When an Si vacancy containing added H near the interface of Si4O5N2 with the (001) face of Si (Si side of interface 1, d = 3.4 Å) is calculated with HSE06 hybrid DFT (remark: one site in one model; a nearby site is lower; a lower state of another sort isn't counted; not checked against measurements), the energy released on trapping interstitial hydrogen from 5.5 Å inside the silicon (positive if bound, Fermi energy at the silicon valence band top) is 1.74 eV and the energy released on capture of an interstitial H atom from 5.5 Å inside the Si (E_C − E_F = 0 in Si) is 2.26 eV.